According to HSE06, the Ta$_7$Mo (100) surface (I4/mmm) (11.5 Å thick) has a calculated E$_{gap}$ of 0.00 eV.